K$_3$Os(SO$_2$)(CN)$_4$·H$_2$O (space group P-1, No. 2) was studied in r²SCAN+rVV10, where its modulus of elasticity in shear equals 12.9 GPa, its E-modulus equals 34.0 GPa, its Poisson's ratio ν equals 0.32, its ρ equals 3.00 g/cm^3, its hydrostatic bulk modulus equals 30.5 GPa and its universal elastic anisotropy (A$_U$) equals 0.40.

MgIr2Si2 (space group I4/mmm) was studied in DFT (r2SCAN), where its Drude plasma energy ħΩ_p equals 4.77 eV, its Fermi velocity v$_F$ (rms) equals 7.29 ×10⁵ m/s, its bulk resistivity × electron mean free path equals 16.3 ×10⁻¹⁶ Ω m², its ω$_p$,min equals 4.44 eV, its largest principal plasma frequency equals 5.36 eV and its ρ$_{0λ}$ along the best axis equals 13.4 ×10⁻¹⁶ Ω m².